According to PBEsol (partly with r2SCAN force constants) + T-matrix and Boltzmann transport, a Fe_Zn center in ZnInGaO4 (indium gallium zinc oxide) (space group R3m, No. 160) (ordered model, charge +1, 5 unpaired electrons, no free-carrier scattering, 1e20 defects/cm³) (remark: the same calculation in r2SCAN missed its lab check on dopants that give free carriers; the defect's scattering is probably a little low; leaves out scattering by the defect's spin or reorientation; the real, disordered material conducts heat much less well) has a defect contribution to the mean phonon scattering rate at 0.5 THz of 0.0024 ns⁻¹, a defect contribution to the mean phonon scattering rate at 1.5 THz of 0.43 ns⁻¹ and a defect contribution to the mean phonon scattering rate at 2 THz of 1.9 ns⁻¹.
According to r2SCAN + T-matrix and Boltzmann transport, a Ti_C center in 4H-silicon carbide (4H polytype, hexagonal (h) C site, charge +1, 1 unpaired electron, Ti relaxed off the site, like an interstitial beside a vacancy, no free-carrier scattering, 1e20 defects/cm³) (remark: this method missed its lab check on dopants that give free carriers; the defect's scattering is probably a little low; leaves out scattering by the defect's spin or reorientation) has a defect contribution to the mean phonon scattering rate at 2 THz of 0.61 ns⁻¹, a defect contribution to the mean phonon scattering rate at 3 THz of 3.9 ns⁻¹, a defect contribution to the mean phonon scattering rate at 4 THz of 23 ns⁻¹, a defect contribution to the mean phonon scattering rate at 6 THz of 130 ns⁻¹, a defect contribution to the mean phonon scattering rate at 8 THz of 240 ns⁻¹ and a defect contribution to the mean phonon scattering rate at 12 THz of 190 ns⁻¹.
According to r2SCAN + T-matrix and Boltzmann transport, a Na_i center in wurtzite zinc(II) oxide (space group P63mc, No. 186) (charge +1, no free-carrier scattering, 1e20 defects/cm³) (remark: this method missed its lab check on dopants that give free carriers; the defect's scattering is probably a little low) has a defect contribution to the mean phonon scattering rate at 1.5 THz of 3.0 ns⁻¹, a defect contribution to the mean phonon scattering rate at 2 THz of 12 ns⁻¹, a defect contribution to the mean phonon scattering rate at 3 THz of 61 ns⁻¹ and a defect contribution to the mean phonon scattering rate at 4 THz of 84 ns⁻¹.
At the PBEsol (partly with r2SCAN force constants) + T-matrix and Boltzmann transport level, C on O's site in α-Ga2O3 (space group R-3c) (charge -1, 1 unpaired electron, no free-carrier scattering, 1e20 defects/cm³) (remark: the same calculation in r2SCAN missed its lab check on dopants that give free carriers; the defect's scattering is probably a little low; leaves out scattering by the defect's spin or reorientation; the change in the bonds probably reaches beyond the atoms calculated) shows a defect contribution to the mean phonon scattering rate at 1.5 THz of 0.60 ns⁻¹, a defect contribution to the mean phonon scattering rate at 2 THz of 2.2 ns⁻¹, a defect contribution to the mean phonon scattering rate at 3 THz of 46 ns⁻¹, a defect contribution to the mean phonon scattering rate at 4 THz of 53 ns⁻¹, a defect contribution to the mean phonon scattering rate at 6 THz of 30 ns⁻¹ and a defect contribution to the mean phonon scattering rate at 8 THz of 89 ns⁻¹.